First-principles data

With r2SCAN meta-GGA, we obtain for the (100) surface of TlUVO6 (space group P21/c) (another cut) a surface energy of 0.18 J/m².
Calculations on Ag4Cd2Al3(001) (space group Amm2) with r2SCAN meta-GGA yield a surface energy of 0.72 J/m².
With r2SCAN meta-GGA, we obtain for Sc7Pd39BeAlSn8 (space group Imm2) a shear modulus of 54 GPa and a Young's modulus of 143 GPa.
Calculations on PrAl3C3 (space group P-6m2) with HSE06 hybrid DFT (remark: 4f levels left out) yield a computed least direct gap of 1.36 eV and a computed band gap with spin-orbit coupling of 0.55 eV.
With r2SCAN meta-GGA, we obtain for rock-salt InAs (space group Fm-3m) a density of 6.86 g/cm³, an energy above competing phases of 241 meV/atom, a cohesive energy of 2.78 eV/atom and a states at Fermi level of 0.58 per eV per atom. Experiment gives InAs (cubic, F-43m) a density of 5.667 g/cm³ (300 K). Experiment gives InAs (zinc blende, F-43m) a cohesive energy of 549 kJ/mol.
Calculations on Th2TeSe3 (space group Pmn21) with r2SCAN+rVV10 yield a density of 8.58 g/cm³, an energy above competing phases of 18 meV/atom and a cohesive energy of 5.79 eV/atom.
Calculations on HfZrBeGe3Se (space group P4/nmm) with r2SCAN meta-GGA yield a shear modulus of 82 GPa and a Young's modulus of 201 GPa.
With r2SCAN+rVV10, we obtain for InSeS (space group P2_1/c) a volume of 25.8 Å³ per atom.
With r2SCAN meta-GGA, we obtain for the (510) surface of PtIn (space group C2/m) a surface energy of 1.06 J/m².
Calculations on Mn8Ge (space group I4/mmm) with r2SCAN meta-GGA yield a bulk modulus of 79 GPa.
With r2SCAN+rVV10, we obtain for ZnBePN3 (space group Cc) a magnetic moment of 0.00 μB per atom.
With r2SCAN meta-GGA, we obtain for sodium digermanate (space group P2_1/c) a volume of 14.1 Å³ per atom.
Calculations on a Be_{Al} center in MgAl2Te2S2 (space group P-3m1) with the study of a defect (r2SCAN+rVV10, along one configuration coordinate) yield a defect's Huang-Rhys factor of 6.7 and a room-temperature width of the acceptor's emission band of 0.33 eV.
With r2SCAN meta-GGA, we obtain for Cd4S7 (space group R3) a density of 4.50 g/cm³, an energy above competing phases of 108 meV/atom and a cohesive energy of 2.75 eV/atom.
Calculations on Y2Zn2S5 (space group C2/c) with r2SCAN meta-GGA yield a magnetic moment of 0.00 μB per atom.
Calculations on Zr3TlB5 (space group R-3m) with r2SCAN meta-GGA yield a density of 7.81 g/cm³, an energy above competing phases of 30 meV/atom, a cohesive energy of 6.45 eV/atom and a states at Fermi level of 0.24 per eV per atom.
Calculations on Re7CN2 (space group P6_3/mmc) with r2SCAN meta-GGA yield a bulk modulus of 415 GPa.
With r2SCAN meta-GGA, we obtain for the (010) surface of Ba4Pb2Ga3Ta3O18 (space group Imm2) (remark: perhaps lowered by a distortion) a surface energy of 1.08 J/m².
Calculations on Os2Ir3Pd2 (space group R-3m) with r2SCAN meta-GGA yield a magnetic moment of 0.00 μB per atom.
With r2SCAN+rVV10, we obtain for OsTeS (space group P2_13) a bulk modulus of 167 GPa.
With HSE06 hybrid DFT, we obtain for Na3LaH2O2 (space group I4/mmm) a formation energy of -1.41 eV per atom.
With r2SCAN meta-GGA, we obtain for CsHf6Ta6Ge3C6Cl6 (space group P-62m) a density of 8.99 g/cm³, an energy above competing phases of 97 meV/atom, a cohesive energy of 6.56 eV/atom and a states at Fermi level of 0.30 per eV per atom.
With r2SCAN+U, we obtain for BaPbSnF6 (space group P4/nmm) a bulk modulus of 34 GPa.
Calculations on Hg4BeSe5(100) (space group I-4) with r2SCAN+rVV10 yield an ionization energy of 5.49 eV.